{"compound": "KNaLaTaO5", "space_group": "P4/nmm, tetragonal", "method": "r²SCAN", "electronic permittivity": 3.29, "ionic permittivity": 9.70, "refractive index": 1.81, "birefringence": 0.060, "reflectance below the gap": 0.084, "electronic polarisability [Å³ per formula unit]": 14.4}
{"compound": "MgSb", "space_group": "Pbca, orthorhombic", "method": "r2SCAN and r2SCAN+rVV10", "electronic permittivity": 12.4, "ionic permittivity": 6.06, "refractive index": 3.52, "birefringence": 0.394, "reflectance below the gap": 0.311, "electronic polarisability [Å³ per formula unit]": 10.7}